GGA-PBEsol gives rhombohedral V2IrC [R3m, No. 160] a Θ_D (elastic) of 556.1 K.